hybrid DFT (HSE06) gives an In dopant on a Zn site (InZn) (5-fold site) in Ga₄Zn₃PdSr₂ (#21) (1 in 9) an energy of substitution of -0.04 eV.
DFT (PBEsol) gives a S dopant on an O site (SO) (site 2 of 3) in Ta₄SrO₁₁ (#182) (1 in 22) an energy of substitution of 3.94 eV.
r2SCAN+D3(BJ)-ATM predicts that a Ga dopant on a Si site (GaSi) (12-fold site) in Ti₁₀Si₇ (#162) (1 in 14) has an energy of substitution of 0.84 eV.
PET-OMat-S (machine-learned potential) predicts that a Ta dopant on a Zr site (TaZr) in Al₅CuZr₂ (#55) (1 in 8) has an energy of substitution of 1.08 eV.
DFT (r2SCAN) predicts that a Pb dopant on a Hg site (PbHg) (site 1 of 4) in Hg₄Cd₃MgTe₈ (#6) (1 in 8) has an energy of substitution of 0.13 eV.
DFT (PBEsol) predicts that a Ga dopant on a Pt site (GaPt) (next to 3 Pt and 3 Te) in mitrofanovite Pt₃Te₄ (#166) (1 in 12) has an energy of substitution of 0.71 eV.
MACE-MPA-0 (machine-learned potential) gives a Cl dopant on a N site (ClN) (next to 3 Mo and 3 Ru) in RuCrMo₂N₄ (#164) (1 in 16) an energy of substitution of 1.64 eV.
r2SCAN-L gives a Hf dopant on a Sc site (HfSc) in Ga₂AgAu₂Sc (#164) (1 in 6) (remark: doubtful: it includes the strain energy of another functional's geometry) an energy of substitution of 0.91 eV.